Simulation summary

isotropic Eliashberg theory in r²SCAN predicts that Cu₂GaZr [P6₃/mmc, #194] has a superconducting temperature by isotropic Eliashberg theory of 0.5 K.
HSE gives B1 burnt lime (temperature: 600) a lattice thermal conductivity along c at 600 K by the Boltzmann equation in HSE06 of 11.25 W/(m K).